OH-terminated amorphous SiO2 (4.1 OH nm⁻²), reaction O-[C2H6ClSi]* + MoO2Cl2 → O-MoOCl2(O[C2H6ClSi])* at a full inhibitor layer of dichlorodimethylsilane (bound by SiMe2Cl2 + H* → SiC2H6Cl* + HCl; 2.8 per nm²), 1.45 nm² periodic slab model | rev-vdW-DF2//r2SCAN+rVV10 (remark: not checked against measurements; one patch of a glass that a learned potential made; the slab has a lower form) | transition-state energy relative to the separated reactants: 1.28 eV | activation barrier from the adsorbed state: 1.65 eV | ΔEr for forming the adsorbed products from the non-interacting reactants: -0.23 eV